Calculated properties

With r²SCAN, we obtain for K_Nb in Nb4N3 in I4/mmm (lowest-energy inequivalent site) a q_Bader(K) of 0.59 e, a K magnetic moment of 0 μB, a relaxation volume ΔV_rel of 6.8 Å³, a shortest K-N interatomic distance of 2.37 Å and a shortest K-Nb interatomic distance of 2.99 Å.

With r²SCAN, we obtain for interstitial potassium (K_i) diffusion in WN (tungsten mononitride) in Pm-3m a Bader charge on K in the most stable configuration of 0.52 e, a μ(K) in the lowest-energy state of 0 μB, a relaxation volume Ω_rel of the lowest-energy state of 11.0 Å³ and a minimum K-N distance in the ground state of 2.24 Å.

Calculations on potassium interstitial in amorphous TeO2 (+1 charge state, average over supercells) with r²SCAN (remark: a learned potential made the glass) yield a QTAIM charge of K at the transition state of migration of 0.83 e, a total spin moment at the transition state (TS) of the hop of 0.0 μB, a d_min(K–X), X = any atom, migration saddle point of 2.47 Å and a strain energy of the amorphous host at the migration saddle point of 1.79 eV.

Calculations on potassium interstitial in amorphous HfO2 (+1 charge state, average over supercells) with r²SCAN (remark: a learned potential made the glass) yield a QTAIM charge of K at the transition state of migration of 0.76 e, a total spin moment at the transition state (TS) of the hop of 0.0 μB, a d_min(K–X), X = any atom, migration saddle point of 2.26 Å and a strain energy of the amorphous host at the migration saddle point of 2.62 eV.